Simulation summary

According to DFT (PBE), HfSnO4 in Cmmm (-1.5% uniaxial strain along [010], other dimensions held) has a lowest zone-center optical phonon frequency (negative if imaginary) of 114.3 cm⁻¹.

At the DFT (PBE) level, Zn2HfSiO6 in R3 shows a directionally averaged hole effective mass (harmonic mean) of 1.320 m₀.

At the DFT (PBE) level, Sr2HfGeO6 in Fm-3m (remark: doubtful) shows a directionally averaged hole effective mass (harmonic mean) of 1.179 m₀.

At the DFT (PBEsol) level, HfTi2C3 in C2/m (+1% uniaxial strain parallel to [100]) (remark: doubtful: the k-mesh, or the interpolation on it, may be too coarse) shows a DOS near EF (about ±0.4 eV) of 0.163 states/eV per atom.